DFT results

* methylated amorphous SiO2 with 2.8 × 10¹⁴ Si-CH3/cm² and 1.4 × 10¹⁴ OH/cm² (SiOCH model), inhibitor layer of methoxytrimethylsilane (bound by SiMe3(OMe) + H* → SiC3H9* + CH4O), 1.45 nm² periodic slab model: HSE06-D3(BJ)//r2SCAN+rVV10 (remark: r2SCAN+rVV10 missed its lab check on layers' densities and losses; another form might fill its gaps; one patch of a glass that a learned potential made; the slab may have a lower form; this layer may not form) saturation coverage (until sites run out or further molecules gain over 0.5 eV less than the first) 0.7 molecules per nm²